| crystal | symmetry | method | remark | Ga4AlP4As–In4AlP4As mixing energy (Cm endmembers as reference) [meV/atom] |
|---|---|---|---|---|
| InGa3AlP4As | Cm | LDA | doubtful: it includes the strain energy of another functional's geometry | 5.447 |